Computed values

Q: What does rVV10 give for HgPH3 [P2_1/m, #11]?
A: The strong-absorption edge at α = 10 × 10⁴ cm⁻¹ is 2.545 eV, the reflectivity R(λ = 589 nm) is 21.08 %, the n at 589 nm is 2.698, the imaginary refractive index (589 nm) is 0.000, the n at 193 nm is 1.552 and the imaginary refractive index (193 nm) is 0.806.